Within DFT (r2SCAN), ScKP2O6 (space group P63/mmc, no. 194) is found to have an electronic permittivity by r2SCAN of 2.97.

ZnRbP3O9 (space group R3, no. 146) was studied in DFT (r2SCAN), where its electronic permittivity by r2SCAN equals 2.26.

Within DFT (r2SCAN), wurtzite ZnS (space group P63mc) is found to have an electronic permittivity by r2SCAN of 5.38. Experiment gives ZnS (phase not stated) an electronic permittivity of 5.13 (square of refractive index).

Within DFT (r2SCAN), SrCu2O2 (strontium copper oxide) (space group I41/amd, no. 141) is found to have an electronic permittivity by r2SCAN of 5.57.